First-principles data

Compound; Symmetry; Theory; Bulk resistivity at room temperature [μΩ·cm]
Y3Mg3PdGe2; P-62m; r²SCAN; 43.0